Within r2SCAN+rVV10, the reaction Ta-N + HBr → Ta-Br + H-N of one molecule with one Ta-N bond in non-crystalline Ta3N5 (product of attack on Ta with 6 N ligands, at one bond of length 1.9 Å selected for a low TS, leaving N attached to 2 Ta at 145° relative to the bond) (remark: a learned potential made the glass; other bonds change too; the molecule splits at another bond first; the attacked bond doesn't fully break) is found to have a Bader charge of the attacked Ta of 2.61 e, a Bader charge of the leaving N of -1.44 e, a Bader charge of the molecule's Br of -0.49 e and a Bader charge of the transferred H of 0.44 e.